DFT results

* wurtzite GaN, defect pair of a magnesium dopant on a gallium site and a manganese dopant on a gallium site (Mg_{Ga}–Mn_{Ga}), charge +1, spin 1, about Cs symmetry, nucleus: N with 1 Mn at 1.76 Å, 2 Ga at 2.02 Å and 1 Mg at 2.14 Å, 1.76 Å from the atom with the most spin: r²SCAN on HSE06 geometries (remark: in a test radical the isotropic part was over 25% off the all-electron value) isotropic ¹⁴N hfcc -0.99 MHz, ¹⁴N dipolar HFCC A_dip (A∥ = A_iso + 2A_dip) -1.88 MHz
* 2H-AlN, gold dopant on an aluminum site (Au_{Al}), charge -1, spin 1/2, about C3v symmetry, nucleus: N with 4 Al at 1.91 Å, 3.05 Å from the atom with the most spin: HSE06 isotropic ¹⁴N hfcc 10.0 MHz, ¹⁴N dipolar HFCC A_dip (A∥ = A_iso + 2A_dip) 1.96 MHz, ¹⁴N quadrupole coupling constant e²qQ/h 0.21 MHz, η 0.00, site spin magnetisation (Voronoi-cell integration) 0.040 electrons, spin-up minus spin-down s occupation in the atom's PAW sphere 0.004 electrons